Simulation summary

Sr3ZnON2 (P4/mmm) was studied in self-consistent phonons (a learned potential corrected by r2SCAN, on DFT's structure as the potential relaxed it when warm), where its vibrational contribution to the free energy at 600 K by SCPH with an interatomic potential corrected to the r2SCAN level equals -112.6 meV/atom, its V(600 K) from SCPH with an ML potential corrected to r²SCAN equals 18.85 Å3/atom and its anharmonicity measure σ at 600 K from SCPH with an r2SCAN-corrected potential equals 0.385.